Compound & Space group & System & Theory & Average volume per atom [Å³/atom] \\
\hline
Ag4Zn2Al & Cmmm & - & DFT-PBEsol & 16.5 \\
In$_3$AlP$_2$As$_2$ & P3m1 & - & DFT (r2SCAN) & 25.7 \\
HfPtSSe$_3$ & P3m1 & +1.5% equibiaxial strain in (0001) & HSE06+D3 & 23.3 \\
Mg2CdZnO4 & I-42m & - & DFT (r2SCAN) & 12.8 \\